Computed values

Formula, Case, Functional, Remark, Result
clean W(110), "C atom (bonded to 3 C and Ru; one of 2 alike) of intact adsorbed tricarbonyl(2,3-dimethylbutadiene)ruthenium, θ = 0.88 nm⁻²", r2SCAN+rVV10, "at best metastable, as a reacted form is lower", smallest bonded C–C distance 1.42 Å; maximum bond distance r_max(C–C) 1.50 Å; r(C-Ru) 2.22 Å; vertical offset Δz from the highest non-H atom of the pre-adsorption surface 4.3 Å
bare TiN(100) surface, "C atom (in C5H9O2; bonded to 4 C) of reacted tBuCOOH (split into C5H9O2 (on Ti) and H (on Ti)), θ = 0.86 nm⁻²", r2SCAN+rVV10, other products may be lower, smallest bonded C–C distance 1.52 Å; maximum bond distance r_max(C–C) 1.54 Å; vertical offset Δz from the highest non-H atom of the pre-adsorption surface 4.1 Å
clean Ir(111), "C atom (bonded to 2 C and N, and to Ir of the surface) of intact adsorbed aniline, θ = 0.98 nm⁻²", r2SCAN+rVV10, -, smallest bonded C–C distance 1.44 Å; maximum bond distance r_max(C–C) 1.47 Å; r(C-N) 1.45 Å; d(C–Ir_surf) 2.18 Å; vertical offset Δz from the highest non-H atom of the pre-adsorption surface 2.0 Å
(-111)-oriented monoclinic ZrO2 after surface hydroxylation (4.5 × 10¹⁴ OH/cm² in bridging sites), "C atom (bonded to 2 C and O) of intact adsorbed acetylacetone (enol), θ = 0.75 nm⁻²", r2SCAN+rVV10, "at best metastable, as a reacted form is lower; a bond of the surface opens", smallest bonded C–C distance 1.35 Å; maximum bond distance r_max(C–C) 1.49 Å; r(C-O) 1.36 Å; vertical offset Δz from the highest non-H atom of the pre-adsorption surface 1.7 Å
"dried amorphous SiO2, with strained, exposed Si and 1.4 free OH per nm²", "C atom (in C7H6O; bonded to 3 C) of reacted benzaldehyde (inserted into a surface Si-O bond), coverage 0.69 per nm²", r2SCAN+rVV10, "one small patch, and a learned potential made the glass; the surface is metastable, as it has a lower form; other products may be lower", smallest bonded C–C distance 1.39 Å; maximum bond distance r_max(C–C) 1.50 Å; vertical offset Δz from the highest non-H atom of the pre-adsorption surface 0.4 Å
clean Mo(110), "C atom (in C5H4; bonded to 2 C, and to 2 Mo of the surface) of the adsorbed product of the step C5H5* → C5H4* + H* (earlier: Cp is adsorbed alone), θ = 0.89 nm⁻²", r2SCAN+rVV10, the product may have lower forms, smallest bonded C–C distance 1.44 Å; maximum bond distance r_max(C–C) 1.45 Å; length of the shortest bond from carbon to surface molybdenum 2.17 Å; d_max(C–Mo) to the surface 2.33 Å; vertical offset Δz from the highest non-H atom of the pre-adsorption surface 1.8 Å
H-terminated Si(100)-(2×1) (one H per dimer atom), "C atom (in C13H17HfO; bonded to 3 C and Hf; one of 2 alike) of the adsorbed product of the step Si-H* + Hf(MeCp)2Me(OMe) → Si-Hf(MeCp)2(OMe)* + CH4, θ = 0.85 nm⁻²", r2SCAN+rVV10, the product may have lower forms, smallest bonded C–C distance 1.40 Å; maximum bond distance r_max(C–C) 1.49 Å; r(C-Hf) 2.54 Å; vertical offset Δz from the highest non-H atom of the pre-adsorption surface 3.3 Å
"(2×2)-O/Ru(0001) (0.25 ML, hcp hollow)", "C atom (in C8H13Pt; bonded to 3 C and Pt) of the adsorbed product of the step Pt(MeCp)Me3 → Pt(MeCp)Me2* + Me*, θ = 0.99 nm⁻²", r2SCAN+rVV10, the product may have lower forms, smallest bonded C–C distance 1.42 Å; maximum bond distance r_max(C–C) 1.49 Å; r(C-Pt) 2.43 Å; vertical offset Δz from the highest non-H atom of the pre-adsorption surface 3.3 Å